{"compound": "uncovered (0001) face of cobalt", "system": "surface Co atom (bonded to 9 Co, and to C and N of the adsorbate; level with the adsorbate-free surface's top heavy atom) beside the adsorbed product of the step aniline → NHPh* + H* (aniline dissociates at a bond to H), adsorption density 1.19 nm⁻²", "method": "r2SCAN+rVV10", "remark": "the product may have lower forms", "shortest bond length Co-Co [Å]": 2.39, "longest bond length Co-Co [Å]": 2.55, "bond length Co-C (to the adsorbate) [Å]": 1.98, "bond length Co-N (to the adsorbate) [Å]": 2.23}